Ca5As3H (P63/mcm) (biaxially strained by +2% in the (0001) plane, cell otherwise fixed) was studied in B3LYP, where its theoretical smallest direct gap equals 1.560 eV. Ca3PSb (Pmm2) (-2.25% biaxial strain in the (010) plane) was studied in HSE06@PBE, where its theoretical smallest direct gap equals 0.750 eV.